{"formula": "CaKCl₃", "sg": "No. 161", "xc": "GW (G0W0@r²SCAN)", "calculated band gap [eV]": 8.64}
{"formula": "Ti₂ScNaO₆", "sg": "No. 146", "xc": "HSE", "calculated band gap [eV]": 5.16}
{"formula": "In₂PdS₄", "sg": "No. 87", "case": "start: r²SCAN", "xc": "GW (G0W0@r²SCAN)", "calculated band gap [eV]": 2.97}
{"formula": "Ni₃Pr₄O₁₀", "sg": "No. 139", "xc": "r²SCAN", "remark": "4f levels left out", "calculated band gap [eV]": 0.00}
{"formula": "TiCaRb₂F₆", "sg": "No. 225", "xc": "HSE", "calculated band gap [eV]": 1.99}
{"formula": "ZnLu₂O₄", "sg": "No. 227", "xc": "HSE", "calculated band gap [eV]": 4.18}
{"formula": "ZnCs₂SiTe₄", "sg": "No. 5", "xc": "HSE", "calculated band gap [eV]": 2.41}
{"formula": "Bi₂Se₂S", "sg": "No. 62", "xc": "r²SCAN+rVV10", "calculated band gap [eV]": 1.41}
{"formula": "ordered Cs₀.₂Rb₀.₈Br", "sg": "No. 63", "xc": "r²SCAN", "calculated band gap [eV]": 4.67}
{"formula": "CsLiZn3Se4", "sg": "R3m", "xc": "HSE", "calculated band gap [eV]": 2.19}
{"formula": "HgF", "sg": "No. 139", "xc": "HSE", "calculated band gap [eV]": 2.16}
{"formula": "ZrScLiO₄", "sg": "No. 26", "xc": "DD-r²SCANH with spin-orbit coupling", "calculated band gap [eV]": 6.78}
{"formula": "Al₄InCoHf", "sg": "No. 123", "xc": "r²SCAN", "calculated band gap [eV]": 0.00}
{"formula": "InCu₄Lu", "sg": "No. 216", "xc": "GGA-PBE", "calculated band gap [eV]": 0.00}
{"formula": "La₂OC₂N₄", "sg": "No. 15", "xc": "r²SCAN+rVV10", "calculated band gap [eV]": 3.06}
{"formula": "Na3Y3I2Br10", "sg": "P2/m", "xc": "GGA-PBE", "calculated band gap [eV]": 3.12}
{"formula": "Mn₃CdO₆", "sg": "No. 146", "xc": "r²SCAN+U", "calculated band gap [eV]": 0.96}
{"formula": "FeCs₂H₅", "sg": "No. 8", "xc": "HSE", "calculated band gap [eV]": 2.34}
{"formula": "LiOH", "sg": "No. 129", "xc": "GGA-PBE", "calculated band gap [eV]": 3.98}
{"formula": "MnLi₂TeSe", "sg": "No. 24", "xc": "HSE", "calculated band gap [eV]": 3.22}
{"formula": "Ga₃Ir₂Sc₃", "sg": "No. 187", "xc": "GGA-PBE", "calculated band gap [eV]": 0.00}
{"formula": "ZrHf₂O₆", "sg": "No. 136", "xc": "GGA-PBE", "calculated band gap [eV]": 3.77}
{"formula": "SrLi₂Ge", "sg": "No. 59", "xc": "HSE", "calculated band gap [eV]": 0.00}
{"formula": "AlScTlF₇", "sg": "No. 6", "xc": "HSE", "calculated band gap [eV]": 5.41}